{"compound": "bare (100) face of MgO", "system": "surface Mg atom (bonded to 4 O, and to F of the adsorbate; 0.1 Å below the adsorbate-free surface's top heavy atom; one of 2 alike) beside the adsorbed product of the step WF6 → WF5* + F*, coverage 0.71 per nm²", "method": "r²SCAN on r²SCAN+rVV10 geometries", "remark": "the product may have lower forms", "ground-state Bader charge of Mg [e]": 1.68, "Q_Bader of Mg (final state, incl. core-hole charge) [e]": 2.27}
{"compound": "reaction Sc(Me-amd)Cp2* → Sc(CH3NC(CH3)NCH2)Cp2* + H* on Al/Sc-terminated Al3Sc(111) precovered with 6.9 H per nm²", "system": "2.03 nm² cell, Me-amd: N,N'-dimethylacetamidinate", "method": "harmonic transition-state theory on optB88-vdW//rev-vdW-DF2", "remark": "the same calculation in rev-vdW-DF2 missed its lab check on clean surfaces' barriers; the search may have missed a lower arrangement of the layer; may be too fast, as any rise to the separated fragments isn't counted", "log10 k_fwd (s⁻¹) at 200 °C": -1.1, "log10 k_fwd (s⁻¹) at 300 °C": 1.2, "log10 k_fwd (s⁻¹) at 400 °C": 2.8, "base-10 logarithm of the reaction probability per incident gas molecule at 300 °C, if not blocked by the layer": -8.4}